{"compound": "As2 Ga5 In1 N3 P1", "space_group": "Cm", "method": "DFT (PBEsol)", "average volume per atom [Å^3/atom]": 17.0}
{"compound": "Rh-Pd-Zn compound Rh2PdZn3", "space_group": "P4/mmm", "method": "DFT (PBEsol)", "average volume per atom [Å^3/atom]": 13.3}
{"compound": "Zn3HgS3Se", "space_group": "Amm2", "method": "DFT (r2SCAN)", "average volume per atom [Å^3/atom]": 21.8}
{"compound": "Ge1 In2 S1 Te2", "space_group": "I4mm", "method": "DFT (r2SCAN)", "average volume per atom [Å^3/atom]": 26.9}
{"compound": "MnFe3PtNi3", "space_group": "Imm2", "method": "MACE-MPA-0 (machine-learned potential)", "average volume per atom [Å^3/atom]": 12.2}
{"compound": "Ba1 Bi1 Li1 S1 Se2", "space_group": "Cmcm", "method": "DFT (r2SCAN)", "average volume per atom [Å^3/atom]": 26.4}
{"compound": "Ga2 Ge1 Se1", "space_group": "I-42d", "method": "M06-SX", "average volume per atom [Å^3/atom]": 23.6}
{"compound": "Mg-La-Pd-In compound Mg3La3PdIn2", "space_group": "P-62m", "method": "DFT (r2SCAN)", "average volume per atom [Å^3/atom]": 27.3}